Simulation summary

r2SCAN run on Ba8SrMg2 in C2/m, (51-1) surface, ending in Ba over Ba2Mg finished: displacement of surface barium atoms away from the middle of the slab = -0.31 Å
r2SCAN+U run on (100) BaF4OV surface in Fdd2, #43, OF (out of OF3) termination above 2 F (out of OF3) and Ba2V2F2 finished: displacement of surface oxygen atoms away from the middle of the slab = -0.10 Å, displacement of surface fluorine atoms away from the middle of the slab = -0.19 Å